DFT results

Within r2SCAN+rVV10 on rev-vdW-DF2 geometries, an ordered monolayer of the phosphonic acid C12H27O3P (R-PO(OH)2 → RPO3H* + H*, R = dodecyl, H* on a surface anion) on clean β-Ga2O3(010) (remark: this kind of calculation missed its lab check; at one density or more, protons moved, so the layer isn't quite the equation's product; at one density or more, includes a rearrangement of the surface) is found to have a molecular areal density of lowest energy per molecule (candidates 1.46, 2.91 and 4.37) of 1.46 molecules/nm².
An ordered monolayer of C6H6O (R-OH → RO* + H*, R = phenyl, H* on a surface anion) on bare tetragonal SrTiO3(001), SrO-ended was studied in optB88-vdW on rev-vdW-DF2 geometries (remark: this kind of calculation missed its lab check), where its molecular areal density of lowest energy per molecule (candidates 2.2, 3.3 and 4.95) equals 2.20 molecules/nm².
An ordered monolayer of the alkyne C8H6 (R-C≡CH → RCC* + ½ H2, R = phenyl) on clean Ni(111) was studied in optB88-vdW on rev-vdW-DF2 geometries (remark: this kind of calculation missed its lab check), where its molecular areal density of lowest energy per molecule (candidates 3.21, 3.85 and 4.81) equals 3.85 molecules/nm².
An ordered monolayer of the thiol C2H6S (R-SH → RS* + ½ H2, R = ethyl) on clean RuAl(110) surface was studied in rev-vdW-DF2 (remark: this kind of calculation missed its lab check; r2SCAN+rVV10's magnetism here may be an artefact), where its molecular areal density of lowest energy per molecule (candidates 3.19, 3.99 and 5.32) equals 3.99 molecules/nm².
An ordered monolayer of the amine C8H19N (R-NH2 → RNH2*, R = octyl) on bare Al(111) was studied in rev-vdW-DF2 (remark: this kind of calculation missed its lab check), where its molecular areal density of lowest energy per molecule (candidates 3.63, 4.15 and 4.84) equals 3.63 molecules/nm².
Within optB88-vdW on rev-vdW-DF2 geometries, an ordered monolayer of the carboxylic acid C7H6O2 (R-COOH → RCOO* + ½ H2, R = phenyl) on bare Ta(110) (remark: this kind of calculation missed its lab check; at one density or more, a carboxylate has bent over, and binds through its carbon too) is found to have a molecular areal density of lowest energy per molecule (candidates 3.72, 4.35 and 5.21) of 3.72 molecules/nm².
Within rev-vdW-DF2, an ordered monolayer of the thiol C12H23F3S (R-SH → RS* + ½ H2, R = 12,12,12-trifluorododecyl) on bare Ir(111) (remark: this kind of calculation missed its lab check) is found to have a molecular areal density of lowest energy per molecule (candidates 3.14, 3.93 and 4.49) of 3.14 molecules/nm².
Within r2SCAN+rVV10 on rev-vdW-DF2 geometries, an ordered monolayer of the carboxylic acid C7HF5O2 (R-COOH → RCOO* + H*, R = pentafluorophenyl, H* on a surface anion) on Al2O3(0001) (α phase, clean surface) (remark: this kind of calculation missed its lab check; at one density or more, a surface atom has sunk, which raises the work function, and another form may be as low) is found to have a molecular areal density of lowest energy per molecule (candidates 2.04, 2.56 and 3.41) of 2.04 molecules/nm².
Within rev-vdW-DF2, an ordered monolayer of the thiol C11H25NS (R-SH → RS* + ½ H2, R = 11-aminoundecyl) on clean Rh(111) (remark: this kind of calculation missed its lab check) is found to have a molecular areal density of lowest energy per molecule (candidates 4.02, 4.6 and 5.36) of 4.02 molecules/nm².
Within r2SCAN+rVV10 on rev-vdW-DF2 geometries, an ordered monolayer of C6H6O (R-OH → RO* + H*, R = phenyl, H* on a surface anion) on bare m-WO3(001) surface (remark: this kind of calculation missed its lab check; at one density or more, protons moved, so the layer isn't quite the equation's product) is found to have a packing density with the lower energy per molecule (1.84 vs. 3.69) of 3.69 molecules/nm².
An ordered monolayer of the sulfonic acid C10H5F17O3S (R-SO3H → RSO3* + H*, R = 1H,1H,2H,2H-perfluorodecyl, H* on a surface anion) on bare rutile SnO2(110) was studied in BEEF-vdW on rev-vdW-DF2 geometries (remark: this kind of calculation missed its lab check; sensitive to the slab's thickness), where its molecular areal density of lowest energy per molecule (candidates 1.86, 2.33 and 3.11) equals 2.33 molecules/nm².
Within r2SCAN+rVV10 on rev-vdW-DF2 geometries, an ordered monolayer of the amine C6H7N (R-NH2 → RNH2*, R = phenyl) on bare Ru(10-10) (remark: this kind of calculation missed its lab check; at one density or more, a ring has leant over, and binds through its carbons) is found to have a packing density with the lower energy per molecule (3.49 vs. 4.36) of 3.49 molecules/nm².
Within optB88-vdW on rev-vdW-DF2 geometries, an ordered monolayer of the alcohol C18H38O (R-OH → RO* + H*, R = octadecyl, H* on a surface anion) on bare rutile TiO2(110) (remark: this kind of calculation missed its lab check; sensitive to the slab's thickness; at one density or more, not every molecule is bonded to the surface; at one density or more, protons moved, so the layer isn't quite the equation's product) is found to have a molecular areal density of lowest energy per molecule (candidates 2.61, 3.49 and 5.23) of 3.49 molecules/nm².
An ordered monolayer of the carboxylic acid C9H18O2 (R-COOH → RCOO* + H*, R = octyl, H* on a surface anion) on bare GaN(10-10) was studied in rev-vdW-DF2 (remark: this kind of calculation missed its lab check), where its molecular areal density of lowest energy per molecule (candidates 2.43, 3.04 and 4.06) equals 3.04 molecules/nm².
An ordered monolayer of the alkyne C10H18 (R-C≡CH → RCC* + ½ H2, R = octyl) on clean NiAl(110) surface was studied in rev-vdW-DF2 (remark: this kind of calculation missed its lab check), where its packing density with the lower energy per molecule (3.46 vs. 4.33) equals 4.33 molecules/nm².
An ordered monolayer of the amine C12H27N (R-NH2 → RNH2*, R = dodecyl) on bare RuO2(110) was studied in r2SCAN+rVV10 on rev-vdW-DF2 geometries (remark: this kind of calculation missed its lab check; r2SCAN+rVV10's magnetism here may be an artefact; at one density or more, not every molecule is bonded to the surface; at one density or more, without spin, though the layer may be magnetic), where its molecular areal density of lowest energy per molecule (candidates 2.55, 3.4 and 5.1) equals 2.55 molecules/nm².
Within optB88-vdW on rev-vdW-DF2 geometries, an ordered monolayer of the alkyne C8H6 (R-C≡CH → RCC* + ½ H2, R = phenyl) on clean Co(0001) (remark: this kind of calculation missed its lab check) is found to have a molecular areal density of lowest energy per molecule (candidates 3.17, 3.81 and 4.76) of 3.17 molecules/nm².
Within optB88-vdW on rev-vdW-DF2 geometries, an ordered monolayer of the amine C4H11N (R-NH2 → RNH2*, R = butyl) on clean Pt(111) (remark: this kind of calculation missed its lab check) is found to have a molecular areal density of lowest energy per molecule (candidates 3.75, 4.28 and 5) of 3.75 molecules/nm².
An ordered monolayer of the phosphonic acid C6H7O3P (R-PO(OH)2 → RPO3H* + ½ H2, R = phenyl) on clean Pd(111) was studied in r2SCAN+rVV10 on rev-vdW-DF2 geometries (remark: this kind of calculation missed its lab check; r2SCAN+rVV10's magnetism here may be an artefact; at one density or more, without spin, though the layer may be magnetic), where its molecular areal density of lowest energy per molecule (candidates 3.81, 4.36 and 5.09) equals 3.81 molecules/nm².
An ordered monolayer of the sulfonic acid C4H10O3S (R-SO3H → RSO3* + H*, R = butyl, H* on a surface anion) on bare m-ZrO2(-111) surface was studied in rev-vdW-DF2 (remark: this kind of calculation missed its lab check), where its packing density with the lower energy per molecule (2.25 vs. 4.51) equals 2.25 molecules/nm².
An ordered monolayer of the phosphonic acid C11H23O3P (R-PO(OH)2 → RPO3H* + ½ H2, R = undec-10-enyl) on clean W(110) was studied in r2SCAN+rVV10 on rev-vdW-DF2 geometries (remark: this kind of calculation missed its lab check), where its molecular areal density of lowest energy per molecule (candidates 3.54, 4.04 and 4.72) equals 4.72 molecules/nm².
Within rev-vdW-DF2, an ordered monolayer of the thiol C4H10S (R-SH → RS* + ½ H2, R = butyl) on clean Ti(0001) (remark: this kind of calculation missed its lab check; r2SCAN+rVV10's magnetism here may be an artefact; at one density or more, without spin, though the layer may be magnetic) is found to have a molecular areal density of lowest energy per molecule (candidates 3.85, 4.49 and 5.39) of 3.85 molecules/nm².
Within rev-vdW-DF2, an ordered monolayer of the thiol C10H5F17S (R-SH → RS* + ½ H2, R = 1H,1H,2H,2H-perfluorodecyl) on bare CoSi2(111), ending in a Si-Co-Si trilayer (remark: this kind of calculation missed its lab check) is found to have a molecular areal density of lowest energy per molecule (candidates 2.34, 2.73 and 3.28) of 2.73 molecules/nm².
An ordered monolayer of the alkyne C10H18 (C-H* + R-C≡CH → C-CH=CHR*, R = octyl) on H-terminated diamond(111), with one H on each top C atom was studied in rev-vdW-DF2 (remark: this kind of calculation missed its lab check), where its molecular areal density of lowest energy per molecule (candidates 3.65, 4.56 and 5.21) equals 4.56 molecules/nm².